Simulation summary

[MACE-MPA-0 (machine-learned potential)] ordered Ge1.5SnSi0.5N4 (Pm): bulk modulus B_0 = 160 GPa
[DFT (PBEsol)] NbCu2 (Fd-3m): unit-cell edge length a = 6.838 Å